According to r2SCAN+SOC, the Hf5TaRu6(001) surface in No. 71 (13.6 Å film) has an electron work function of 4.37 eV. According to r²SCAN, the Ca4PtAu(101) surface in No. 123 (4.0 Å film) has an electron work function of 2.57 eV.